Simulation summary

Compound & System & Theory & Remark & Minimum E_seg with respect to an equivalent bulk RuAl site (negative if bound) [eV] \\
\hline
Cu substituting for Ru at the Σ5 (210)[001] symmetric tilt grain boundary in CsCl-type RuAl & 0.84 solute atoms per nm² & r2SCAN meta-GGA & not checked against measurements; the solute's site lies off the boundary plane & 0.05 \\